{"compound": "Y₃C₂", "space_group": "No. 164", "system": "orbitals: C Y", "method": "r²SCAN+D4", "ratio of C s PDOS to total DOS at E_F (freestanding layer) [%]": 1, "C p contribution to the monolayer DOS at the Fermi level [%]": 8, "ratio of Y s PDOS to total DOS at E_F (freestanding layer) [%]": 21, "Y d contribution to the monolayer DOS at the Fermi level [%]": 65}